Calculated properties

Formula	Space group	Case	Theory	Result
cubic Al3Sc	Pm-3m	Fe replacing Al at the coherent twin interface with (111) twin plane	r²SCAN	d_NN(Fe), site closest to fault plane 2.731 Å; Bader charge of Fe far from the fault -0.71 e; nearest-neighbor distance of Fe far from the fault 2.798 Å; relaxation volume far from the fault -2.9 Å^3
GaN	P63mc	Fe on Ga's site at the threading mixed (a+c) dislocation, Burgers vector 1/3⟨11-23⟩, line along [0001], glide plane (1-100), lowest core structure found, one defect per 10.4 Å of line	r²SCAN	nearest-neighbour distance of Fe in the bulk, charge state 0 1.97 Å; net charge on the iron atom from Löwdin population analysis, for the bulk defect with total charge 0 1.57 e; Hirshfeld-projected atomic moment of iron in the bulk for defect charge 0 3.91 Bohr magnetons; relaxation volume in the bulk, charge state 0 0.9 Å^3
cubic Si	Fd-3m	Si-site Fe impurity at the 90-degree Shockley partial dislocation, Burgers vector 1/6⟨112⟩, line along ⟨110⟩, glide plane (111), core structure: glide set, with the double-period reconstruction, one defect per 15.4 Å of line	r²SCAN	shortest interatomic distance to Fe at the core in charge state -1 2.31 Å; Löwdin charge on Fe at the dislocation core in charge state -1 0.76 e; local magnetic moment of Fe at the dislocation core, charge state -1 (Hirshfeld partitioning) 2.68 Bohr magnetons; distance of the lowest-energy site from the dislocation core centre, charge state -1 0.7 Å; excess Voronoi volume, in the undecorated dislocation core, of the lowest-energy site for defect charge -1 2.2 %